Computed values

As2In3Sb in Cmc2_1
functional: r2SCAN+rVV10
E_f: -0.29 eV atom⁻¹

AlO32Ti15 in Cm
functional: r2SCAN+U
remark: the magnetic order is undecided
maximum on-site magnetic moment: 0.62 Bohr magnetons
magnetisation μ_0M: 0.02 T
min(E_non-FM) − E_FM: 0.0 meV per magnetic atom

Nb10O23 in C2/m
functional: r2SCAN
bulk modulus K: 184 GPa

B20 GaPt
functional: r2SCAN
V/N: 14.9 Å³/atom

CsO12TaW3 in R-3
functional: HSE06
magnetic moment: 0.00 μ_B/atom

La2O3 in R-3m
functional: r2SCAN
largest {hkl} Wulff area fraction: 60 %
flatness of the minimum-surface-energy crystal shape: 2.96
elongation of the equilibrium crystal habit: 1

C3NTa4 in Pm-3m
functional: PBEsol
magnetic moment: 0.00 μ_B/atom

BBeTi in P6_3/mmc
functional: r2SCAN
E_f: -0.60 eV atom⁻¹

Mn10AlSi9N20 in P1
functional: r2SCAN
shear elastic modulus: 98 GPa
modulus of elasticity in tension: 251 GPa

cubic perovskite BaGeO3 in Pm-3m
functional: r2SCAN+rVV10
V/N: 11.9 Å³/atom

HfNa8O18Si6 in R-3m
functional: HSE06
computed smallest direct gap: 6.34 eV

Ga2O4Sr in P2_1
functional: HSE06
computed smallest direct gap: 4.81 eV
bandgap calculated with spin–orbit coupling (SOC): 4.81 eV
density: 4.71 g cm⁻³
ΔE vs. competing phases: -6 meV atom⁻¹
lab value: Ga2O4Sr (phase not stated): optical gap = 4.7 eV (optical absorption)

Ir2Ga in P2/m, (001) surface
functional: r2SCAN
surface energy: 1.66 J m⁻²

B2NiTa in Cmcm, H interstitial
functional: r2SCAN
binding energy of a single interstitial H atom: -1.17 eV
V(host + one H atom) − V(host): 2.3 Å^3
difference in total cell magnetic moment (with minus without one interstitial H atom): 0.07 Bohr magnetons

KNb8O14 in P-3m1
functional: r2SCAN
magnetic moment: 0.00 μ_B/atom

AlCuNa2Si5Sr4Zn3 in R3m
functional: r2SCAN+rVV10
density: 3.75 g cm⁻³
cohesive energy E_c: 3.31 eV atom⁻¹
N(E_F): 0.241 per eV per atom

Mn2Rh3Sb in P-3m1, (11-20) facet
functional: r2SCAN
electron work function: 4.56 eV

NaAlSi2N4 in Pc
functional: r2SCAN
V/N: 10.5 Å³/atom

Ag5Bi4Se4S5 in I4/mmm
functional: r2SCAN+rVV10
density: 7.53 g cm⁻³
cohesive energy E_c: 3.14 eV atom⁻¹
N(E_F): 0.381 per eV per atom

GaRh3Sb in P4/nmm, He interstitial
functional: r2SCAN
remark: in a cell of 40 atoms
binding energy of a single interstitial He atom: -1.34 eV
V(host + one He atom) − V(host): 3.1 Å^3

IrO5Rb3 in Cmcm
functional: r2SCAN
magnetisation μ_0M: 0.00 T
min(E_non-FM) − E_FM: -8 meV per magnetic atom

Al5BeCu4LiMg9Te20 in I-4
functional: derived from HSE06, and from the study of doping limits (r2SCAN+rVV10, against HSE06's band edges)
separation of the n-type and p-type Fermi-level pinning energies: 0.52 eV

Al2C35OSi34 in Pm
functional: HSE06
computed energy band gap: 2.60 eV

HfP2Ta in Pmmn
functional: r2SCAN
V/N: 16.5 Å³/atom